Calculated properties

crystal	symmetry	system	method	remark	result
CrRaS2	No. 129	Cl_{S} (6-fold site), 1 in every 16 substituted	DFT (r2SCAN)	-	average DOS within approximately ±0.4 eV of the Fermi level 0.192 states/eV per atom; spin polarization P close to the Fermi level 96.35 %; net μ_spin per cell 33.01 μ_B; largest single-site spin moment (m_max) 3.844 μ_B
F6HgNaRb2	No. 87	-	TASK	doubtful: the average over energy may be far from the value at the Fermi level itself, and can even change the other way	average DOS within approximately ±0.4 eV of the Fermi level 0.526 states/eV per atom